Task: estimate the harmonic transition-state theory on RPBE//rev-vdW-DF2 result for the reaction CH4* → CH3* + H* on Al-terminated RuAl(100) precovered with 5.6 CH3 per nm² (1.07 nm² cell).
Answer: log10 γ (reaction probability per gas-phase collision with the surface, no blocking by the layer, 300 °C) -19.4

Task: estimate the HSE06 + Boltzmann transport with a constant relaxation time result for h-ZrRuP (space group P-62m) (r2SCAN structure) (remark: the same calculation in r2SCAN missed its lab check on Hall coefficients for a constant mean free path; a component's sign depends on the scattering that is assumed; so anisotropic that a polycrystal's value can lie far from the mean).
Answer: weak-field ordinary Hall coefficient at 295 K with the magnetic field along the a axis 2.00 ×10⁻¹⁰ m³/C, low-field ordinary Hall coefficient R_H at 295 K for B ∥ c 14.4 ×10⁻¹⁰ m³/C and orientation-averaged normal Hall coefficient at 295 K (low field, negative for n-type conduction) 6.15 ×10⁻¹⁰ m³/C

Q: What does r2SCAN-D4//ωB97X-D3(BJ) give for the gas-phase dissociative electron attachment e⁻ + FeCp2 → FeCp⁻ + Cp (remark: not checked against measurements)?
A: The minimum energy thermochemically required for the reaction at 0 K is 3.75 eV.

Q: What does DFT-r2SCAN give for Ge on Si's site next to Si on N's site in beta-Si3N4 (space group P63/m) (charge +3, Cs symmetry, atom: the defect's Si, with 4 N and 1 Si as neighbours)?
A: The largest eigenvalue of the on-site force-constant matrix (all other atoms held fixed) is 52.3 eV/Å², the middle eigenvalue of the on-site force-constant matrix with all other atoms held fixed is 32.1 eV/Å² and the self-force constant along the softest principal axis with the rest of the lattice frozen is 24.3 eV/Å².

Q: What does CCSD(T)//ωB97X-D3(BJ) give for the splitting of ICl(g) into atomic iodine and atomic chlorine (remark: not checked against measurements)?
A: The D_0 is 2.03 eV.

Q: What does scalar-relativistic r2SCAN give for the Ni–Os pair (neutral atoms, isolated) (lowest electronic state found, spin-unrestricted)?
A: The total spin squared ⟨S²⟩ at an interatomic distance of 1.4 Å is 2.06, the total spin squared ⟨S²⟩ at an interatomic distance of 1.5 Å is 6.02, the total spin squared ⟨S²⟩ at an interatomic distance of 1.6 Å is 6.02, the total spin squared ⟨S²⟩ at an interatomic distance of 1.8 Å is 6.03 and the total spin squared ⟨S²⟩ at an interatomic distance of 2 Å is 6.06.

Task: estimate the HSE06 on r2SCAN geometries result for a Ga atom (bonded to 5 O; 3.99 Å from the defect) at an O vacancy holding one H (charge -1; as H on metal; the missing O was bonded to 1 Ga and 2 Zn; nearest metals Ga at 1.7 Å, Zn at 1.9 Å, Zn at 2.1 Å, Ga at 3.2 Å and Ga at 3.6 Å) in amorphous InGaZnO4 (remark: such values missed their lab check; a learned potential made the glass; it may ionize in a larger cell; metals trap two of the electrons, and in HSE06 such forms are almost never as stable as charge +1).
Answer: ⁷¹Ga quadrupole coupling constant (C_Q) 23.2 MHz

Q: What does r2SCAN with half a core hole give for an O atom (neighbours Ga at 1.83 Å (which has 4 O), Ga at 1.87 Å (5 O), Ga at 2.19 Å (5 O)) in amorphous Ga2O3 (defect-free, quenched sample 3, 1 eV broadening, energy scale calibrated to ZnO's measured peak) (remark: such values missed their lab check; a learned potential made the glass)?
A: The photon energy of the 5th of 5 absorption maxima at the oxygen K edge is 546.9 eV.

Task: estimate the transition-state theory on HSE06-D3(BJ)//r2SCAN+rVV10 result for Mo(CO)6 adsorbed on a full inhibitor layer of HCOOH (bound by HCOOH + OH* → CHO2* + H2O; 4.1 per nm²), less one molecule per cell, on non-crystalline SiO2 with 4.1 surface OH groups per square nanometer (1.45 nm² cell) (remark: not checked against measurements; one patch of a glass that a learned potential made; the slab has a lower form; with estimated vibrations).
Answer: Arrhenius parameter E_a of molecular desorption at 250 °C 0.67 eV, base-10 logarithm of the rate constant for desorption of the intact molecule in s⁻¹ at 150 °C 8.4, base-10 logarithm of the rate constant for desorption of the intact molecule in s⁻¹ at 250 °C 9.9 and base-10 logarithm of the rate constant for desorption of the intact molecule in s⁻¹ at 350 °C 11.0

Task: estimate the unimolecular rate theory on PBE0-D3(BJ) result for gaseous HF (10 Pa in 100 Pa of N2) (remark: the same calculation in ωB97M-V missed its lab check on main-group rates).
Answer: common logarithm of the upper bound to the total one-step unimolecular thermal decomposition rate in s⁻¹ at 100 °C -69.4, common logarithm of the upper bound to the total one-step unimolecular thermal decomposition rate in s⁻¹ at 200 °C -53.3, common logarithm of the upper bound to the total one-step unimolecular thermal decomposition rate in s⁻¹ at 300 °C -42.8 and common logarithm of the upper bound to the total one-step unimolecular thermal decomposition rate in s⁻¹ at 400 °C -35.4

Task: estimate the PBEsol ΔSCF on r2SCAN+rVV10 geometries result for a surface Ti atom (bonded to 5 N, and to Cl of the adsorbate; level with the adsorbate-free surface's top heavy atom) beside reacted SiMe3Cl (split into C3H9Si (on N and Ti) and Cl (on Ti)) on pristine TiN(100) (coverage 0.86 per nm²) (remark: its lab check passed, but had no case like this; its calibration, in a metal, may not carry over; other products may be lower).
Answer: E_B(Ti 2p3/2) (E_F = 0, calibrated to one experimental line) 455.10 eV

Task: estimate the r2SCAN+rVV10 result for the reaction O-H* + Ti(OiPr)4 → O-Ti(OiPr)3* + iPrOH (first ligand exchange) on hydroxylated α-Al2O3(0001) surface (15.3 bridging OH nm⁻²) (1.37 nm² cell).
Answer: zero-point energy correction to the activation energy from the adsorbed state -0.12 eV, difference in zero-point energy between the transition state and the separated reactants -0.13 eV, zero-point energy correction to the adsorption energy before reaction -0.01 eV and zero-point correction to ΔE_rxn, from the separated reactants to the separated products -0.01 eV

Task: estimate the LAK on r2SCAN geometries result for an O atom (bonded to 2 In and 1 Ga; 2.78 Å from the defect) at an O vacancy (charge +2; the missing O was bonded to 4 In; nearest metals In at 2.0 Å, In at 2.3 Å, In at 2.4 Å, In at 2.4 Å and Ga at 3.3 Å) in amorphous phase of In-Ga-Zn-O with 3:1:2 cation stoichiometry (remark: such values missed their lab check; a learned potential made the glass; includes a lasting rearrangement of the glass).
Answer: ¹⁷O quadrupolar coupling constant C_Q 4.81 MHz

Q: What does rev-vdW-DF2 give for CH* + O* → OH* + C* on the Mo(111) surface (remark: not checked against measurements)?
A: The ΔE_r (each adsorbed species calculated separately) is 0.65 eV.

Q: What does optB88-vdW//rev-vdW-DF2 give for ligand loss from Nb(N(CH3)2)4* to give Nb(N(CH3)2)3* and N(CH3)2* on silicon-terminated NbSi2(10-12) (remark: this method puts whole depositions too far uphill)?
A: The ΔE_r (each adsorbed species calculated separately) is -1.91 eV.

Task: estimate the DFT-HSE06 result for Li at an interstitial site (Li(i)) in diamond (C) (remark: the carriers may be the host's own; a lower state may be missing; this method missed its lab check on levels).
Answer: emission linewidth at 300 K for hole capture by the 0 charge state 0.82 eV